Ni$_{2}$Zn$_{3}$Ge (Fd$\bar{3}$m, no. 227), DFT-r2SCAN optimised crystal structure by PBEsol + Boltzmann transport with a constant mean free path (remark: the same calculation in r2SCAN missed its lab check) → ordinary weak-field Hall coefficient at 295 K (negative if electron-like) 2.21 ×10⁻¹⁰ m³/C
LaAl4 (I4/mmm), r2SCAN structure by PBEsol + Boltzmann transport with a constant mean free path (remark: the same calculation in r2SCAN missed its lab check) → ordinary weak-field Hall coefficient at 295 K (negative if electron-like) (field along a) 2.09 ×10⁻¹⁰ m³/C, ordinary weak-field Hall coefficient at 295 K (negative if electron-like) (field along c) 3.62 ×10⁻¹⁰ m³/C, ordinary weak-field Hall coefficient at 295 K (negative if electron-like) (averaged over directions) 2.60 ×10⁻¹⁰ m³/C
LuAuIn (P-62m), r2SCAN structure by HSE06 + Boltzmann transport with a constant mean free path (remark: the same calculation in r2SCAN missed its lab check; so anisotropic that a polycrystal's value can lie far from the mean) → ordinary weak-field Hall coefficient at 295 K (negative if electron-like) (field along a) 2.77 ×10⁻¹⁰ m³/C, ordinary weak-field Hall coefficient at 295 K (negative if electron-like) (field along c) 56.0 ×10⁻¹⁰ m³/C, ordinary weak-field Hall coefficient at 295 K (negative if electron-like) (averaged over directions) 20.5 ×10⁻¹⁰ m³/C
CdI2-type PdTe$_{2}$, DFT-r2SCAN optimised crystal structure by HSE06 + Boltzmann transport with a constant relaxation time (remark: the same calculation in r2SCAN missed its lab check on Hall coefficients for a constant mean free path; without dispersion, so weakly bound layers or chains may lie too far apart) → ordinary weak-field Hall coefficient at 295 K (negative if electron-like) (field along a) -3.36 ×10⁻¹⁰ m³/C, ordinary weak-field Hall coefficient at 295 K (negative if electron-like) (field along c) -4.05 ×10⁻¹⁰ m³/C, ordinary weak-field Hall coefficient at 295 K (negative if electron-like) (averaged over directions) -3.59 ×10⁻¹⁰ m³/C
rock-salt YP (Fm-3m) by RPBE + Boltzmann transport with electron-phonon scattering (remark: the same calculation in r2SCAN missed its lab check on Hall coefficients for a constant mean free path) → ordinary weak-field Hall coefficient at 295 K (negative if electron-like) -9.50 ×10⁻¹⁰ m³/C, phonon-limited Hall mobility at 295 K 31 cm²/(V s)
CaCu$_{2}$Sn$_{2}$ (C2/m, no. 12), r²SCAN geometry, b < c < a setting by r2SCAN + SOC + Boltzmann transport with a constant mean free path (remark: the same calculation in r2SCAN missed its lab check) → ordinary weak-field Hall coefficient at 295 K (negative if electron-like) (averaged over directions) 2.23 ×10⁻¹⁰ m³/C
rhombohedral AgSbTe$_{2}$, DFT-r2SCAN optimised crystal structure by r2SCAN + Boltzmann transport with a constant relaxation time (remark: this method missed its lab check on Hall coefficients for a constant mean free path; without dispersion, so weakly bound layers or chains may lie too far apart; the lattice has imaginary phonons at 295 K in one or more functionals; the mean Hall coefficient's sign depends on the scattering that is assumed) → ordinary weak-field Hall coefficient at 295 K (negative if electron-like) (field along a) -20.5 ×10⁻¹⁰ m³/C, ordinary weak-field Hall coefficient at 295 K (negative if electron-like) (field along c) -12.5 ×10⁻¹⁰ m³/C, ordinary weak-field Hall coefficient at 295 K (negative if electron-like) (averaged over directions) -17.8 ×10⁻¹⁰ m³/C
Sc2Au2Sn (P4/mbm), r2SCAN structure by r2SCAN + SOC + Boltzmann transport with a constant mean free path (remark: the same calculation in r2SCAN missed its lab check; so anisotropic that a polycrystal's value can lie far from the mean) → ordinary weak-field Hall coefficient at 295 K (negative if electron-like) (field along a) -1.58 ×10⁻¹⁰ m³/C, ordinary weak-field Hall coefficient at 295 K (negative if electron-like) (field along c) 11.1 ×10⁻¹⁰ m³/C, ordinary weak-field Hall coefficient at 295 K (negative if electron-like) (averaged over directions) 2.64 ×10⁻¹⁰ m³/C
tetragonal Ni$_{12}$P$_{5}$, DFT-r2SCAN optimised crystal structure by PBEsol + Boltzmann transport with a constant relaxation time (remark: the same calculation in r2SCAN missed its lab check on Hall coefficients for a constant mean free path) → ordinary weak-field Hall coefficient at 295 K (negative if electron-like) (field along a) 4.46 ×10⁻¹⁰ m³/C, ordinary weak-field Hall coefficient at 295 K (negative if electron-like) (field along c) -0.440 ×10⁻¹⁰ m³/C, ordinary weak-field Hall coefficient at 295 K (negative if electron-like) (averaged over directions) 2.83 ×10⁻¹⁰ m³/C
half-Heusler MgAuSn, DFT-r2SCAN optimised crystal structure by HSE06 + Boltzmann transport with a constant mean free path (remark: the same calculation in r2SCAN missed its lab check) → ordinary weak-field Hall coefficient at 295 K (negative if electron-like) 2.23 ×10⁻¹⁰ m³/C
D023 Al$_{3}$Zr, DFT-r2SCAN optimised crystal structure by PBEsol + Boltzmann transport with a constant relaxation time (remark: the same calculation in r2SCAN missed its lab check on Hall coefficients for a constant mean free path; a component's sign depends on the scattering that is assumed) → ordinary weak-field Hall coefficient at 295 K (negative if electron-like) (field along a) -5.21 ×10⁻¹⁰ m³/C, ordinary weak-field Hall coefficient at 295 K (negative if electron-like) (field along c) -1.03 ×10⁻¹⁰ m³/C, ordinary weak-field Hall coefficient at 295 K (negative if electron-like) (averaged over directions) -3.82 ×10⁻¹⁰ m³/C
ScAuAl (P$\bar{6}$2c, no. 190), DFT-r2SCAN optimised crystal structure by LAK + Boltzmann transport with a constant relaxation time (remark: the same calculation in r2SCAN missed its lab check on Hall coefficients for a constant mean free path; so anisotropic that a polycrystal's value can lie far from the mean) → ordinary weak-field Hall coefficient at 295 K (negative if electron-like) (field along a) 2.98 ×10⁻¹⁰ m³/C, ordinary weak-field Hall coefficient at 295 K (negative if electron-like) (field along c) 40.1 ×10⁻¹⁰ m³/C, ordinary weak-field Hall coefficient at 295 K (negative if electron-like) (averaged over directions) 15.4 ×10⁻¹⁰ m³/C
BaCu2Ga (R-3m), r2SCAN structure by HSE06 + Boltzmann transport with a constant relaxation time (remark: the same calculation in r2SCAN missed its lab check on Hall coefficients for a constant mean free path; so anisotropic that a polycrystal's value can lie far from the mean) → ordinary weak-field Hall coefficient at 295 K (negative if electron-like) (field along a) 0.893 ×10⁻¹⁰ m³/C, ordinary weak-field Hall coefficient at 295 K (negative if electron-like) (field along c) 2.34 ×10⁻¹⁰ m³/C, ordinary weak-field Hall coefficient at 295 K (negative if electron-like) (averaged over directions) 1.38 ×10⁻¹⁰ m³/C
NiAs-type PtPb, DFT-r2SCAN optimised crystal structure by HSE06 + Boltzmann transport with a constant mean free path (remark: the same calculation in r2SCAN missed its lab check; the mean Hall coefficient's sign depends on the scattering that is assumed) → ordinary weak-field Hall coefficient at 295 K (negative if electron-like) (field along a) 0.040 ×10⁻¹⁰ m³/C, ordinary weak-field Hall coefficient at 295 K (negative if electron-like) (field along c) -0.659 ×10⁻¹⁰ m³/C, ordinary weak-field Hall coefficient at 295 K (negative if electron-like) (averaged over directions) -0.193 ×10⁻¹⁰ m³/C
body-centered cubic Nb, DFT-r2SCAN optimised crystal structure by LAK + Boltzmann transport with a constant relaxation time (remark: the same calculation in r2SCAN missed its lab check on Hall coefficients for a constant mean free path) → ordinary weak-field Hall coefficient at 295 K (negative if electron-like) 0.811 ×10⁻¹⁰ m³/C
SrNi$_{3}$Ge$_{2}$ (P6$_{3}$/mmc, no. 194), DFT-r2SCAN optimised crystal structure by r2SCAN + Boltzmann transport with a constant relaxation time (remark: this method missed its lab check on Hall coefficients for a constant mean free path; so anisotropic that a polycrystal's value can lie far from the mean) → ordinary weak-field Hall coefficient at 295 K (negative if electron-like) (field along a) 2.80 ×10⁻¹⁰ m³/C, ordinary weak-field Hall coefficient at 295 K (negative if electron-like) (field along c) 1.10 ×10⁻¹⁰ m³/C, ordinary weak-field Hall coefficient at 295 K (negative if electron-like) (averaged over directions) 2.23 ×10⁻¹⁰ m³/C
LiSnS$_{2}$ (R$\bar{3}$m, no. 166), DFT-r2SCAN optimised crystal structure by PBEsol + Boltzmann transport with a constant relaxation time (remark: the same calculation in r2SCAN missed its lab check on Hall coefficients for a constant mean free path; the lattice has imaginary phonons at 295 K in one or more functionals; the mean Hall coefficient's sign depends on the scattering that is assumed) → ordinary weak-field Hall coefficient at 295 K (negative if electron-like) (field along a) 0.874 ×10⁻¹⁰ m³/C, ordinary weak-field Hall coefficient at 295 K (negative if electron-like) (field along c) -3.78 ×10⁻¹⁰ m³/C, ordinary weak-field Hall coefficient at 295 K (negative if electron-like) (averaged over directions) -0.678 ×10⁻¹⁰ m³/C
LiRhSn$_{4}$ (I4/mcm, no. 140), DFT-r2SCAN optimised crystal structure by HSE06 + Boltzmann transport with a constant mean free path (remark: the same calculation in r2SCAN missed its lab check; a component's sign depends on the scattering that is assumed; may not be converged; so anisotropic that a polycrystal's value can lie far from the mean) → ordinary weak-field Hall coefficient at 295 K (negative if electron-like) (field along a) -4.41 ×10⁻¹⁰ m³/C, ordinary weak-field Hall coefficient at 295 K (negative if electron-like) (field along c) 5.77 ×10⁻¹⁰ m³/C, ordinary weak-field Hall coefficient at 295 K (negative if electron-like) (averaged over directions) -1.02 ×10⁻¹⁰ m³/C
PtAg3 (Pm-3m), r2SCAN structure by HSE06 + Boltzmann transport with a constant relaxation time (remark: the same calculation in r2SCAN missed its lab check on Hall coefficients for a constant mean free path) → ordinary weak-field Hall coefficient at 295 K (negative if electron-like) -1.05 ×10⁻¹⁰ m³/C
Nb$_{3}$Al$_{2}$N (P4$_{1}$32, no. 213), DFT-r2SCAN optimised crystal structure by r2SCAN + Boltzmann transport with a constant mean free path (remark: this method missed its lab check) → ordinary weak-field Hall coefficient at 295 K (negative if electron-like) 13.5 ×10⁻¹⁰ m³/C
Li$_{2}$AgPb (F$\bar{4}$3m, no. 216), DFT-r2SCAN optimised crystal structure by LAK + Boltzmann transport with a constant relaxation time (remark: the same calculation in r2SCAN missed its lab check on Hall coefficients for a constant mean free path) → ordinary weak-field Hall coefficient at 295 K (negative if electron-like) 2.37 ×10⁻¹⁰ m³/C
LaNi (Cmcm, no. 63), after r2SCAN structural relaxation, unit cell with a < c < b by HSE06 + Boltzmann transport with a constant relaxation time (remark: the same calculation in r2SCAN missed its lab check on Hall coefficients for a constant mean free path; so anisotropic that a polycrystal's value can lie far from the mean) → ordinary weak-field Hall coefficient at 295 K (negative if electron-like) (field along a) -2.69 ×10⁻¹⁰ m³/C, ordinary weak-field Hall coefficient at 295 K (negative if electron-like) (field along b) 0.132 ×10⁻¹⁰ m³/C, ordinary weak-field Hall coefficient at 295 K (negative if electron-like) (field along c) -1.06 ×10⁻¹⁰ m³/C, ordinary weak-field Hall coefficient at 295 K (negative if electron-like) (averaged over directions) -1.21 ×10⁻¹⁰ m³/C
CaPtCd (Pnma, no. 62), r2SCAN-relaxed structure, b < a < c by r2SCAN + SOC + Boltzmann transport with a constant mean free path (remark: the same calculation in r2SCAN missed its lab check) → ordinary weak-field Hall coefficient at 295 K (negative if electron-like) (field along a) 0.065 ×10⁻¹⁰ m³/C, ordinary weak-field Hall coefficient at 295 K (negative if electron-like) (field along b) -3.40 ×10⁻¹⁰ m³/C, ordinary weak-field Hall coefficient at 295 K (negative if electron-like) (field along c) -0.017 ×10⁻¹⁰ m³/C, ordinary weak-field Hall coefficient at 295 K (negative if electron-like) (averaged over directions) -1.12 ×10⁻¹⁰ m³/C
Y$_{2}$ReC$_{2}$ (Pnma, no. 62), r2SCAN-relaxed structure, b < a < c by r2SCAN + Boltzmann transport with a constant mean free path (remark: this method missed its lab check; the mean Hall coefficient's sign depends on the scattering that is assumed; the bands' parts of the mean Hall coefficient nearly cancel, so unequal scattering could change even its sign) → ordinary weak-field Hall coefficient at 295 K (negative if electron-like) (field along a) -3.54 ×10⁻¹⁰ m³/C, ordinary weak-field Hall coefficient at 295 K (negative if electron-like) (field along b) 12.9 ×10⁻¹⁰ m³/C, ordinary weak-field Hall coefficient at 295 K (negative if electron-like) (field along c) -5.84 ×10⁻¹⁰ m³/C, ordinary weak-field Hall coefficient at 295 K (negative if electron-like) (averaged over directions) 1.17 ×10⁻¹⁰ m³/C